1. CaSb2RuO6 (R3), -4.5% [0001] uniaxial strain: r²SCAN total magnetic moment per atom 0.20 Bohr magnetons per atom
2. C4H14Cl2CoN2O6 (P2_1/c): HISS total magnetic moment per atom 0.10 Bohr magnetons per atom
3. CrCo2Ge (Fm-3m), -4.5% (110) biaxial strain, out-of-plane dimension fixed: PBEsol total magnetic moment per atom 1.00 Bohr magnetons per atom
4. TaCoSe5 (Cmcm), in the unit cell of TaCoTe5: r2SCAN+rVV10 total magnetic moment per atom 0.22 Bohr magnetons per atom
5. vanadyl molybdate (P4/n): HSE06 total magnetic moment per atom 0.14 Bohr magnetons per atom
6. ScMn2Al5 (I4/mmm): r²SCAN total magnetic moment per atom 0.00 Bohr magnetons per atom
7. Fe3Cu5 (P2/m), at 4 GPa: HSE06 total magnetic moment per atom 0.00 Bohr magnetons per atom
8. RuPd3Ge2Si2 (P4mm), +1.5% biaxial strain parallel to (001): r2SCAN+SOC total magnetic moment per atom 0.07 Bohr magnetons per atom
9. Mg2V3O8 (C2/m): HSE06 total magnetic moment per atom 0.08 Bohr magnetons per atom
10. Ti2NbMoSe8 (Cm): MS1 total magnetic moment per atom 0.09 Bohr magnetons per atom
11. La2CoO4 (Cmce), ferromagnetic (001) planes stacked antiferromagnetically: HSE06 total magnetic moment per atom 0.00 Bohr magnetons per atom
12. Ti2Cu3 (I4/mmm): mBEEF total magnetic moment per atom 0.26 Bohr magnetons per atom
13. CrAu2 (Pnma): HSE06 (remark: not the ground state) total magnetic moment per atom 1.48 Bohr magnetons per atom
14. CdFeC2O6 (R-3), ferromagnetic (0001) planes stacked antiferromagnetically: HSE06 total magnetic moment per atom 0.00 Bohr magnetons per atom
15. Mn4Fe2GeSi (P-4m2), -3.6% (001) biaxial strain, out-of-plane dimension fixed: TM total magnetic moment per atom 0.51 Bohr magnetons per atom
16. CsRbReO4 (I-4): r²SCAN total magnetic moment per atom 0.14 Bohr magnetons per atom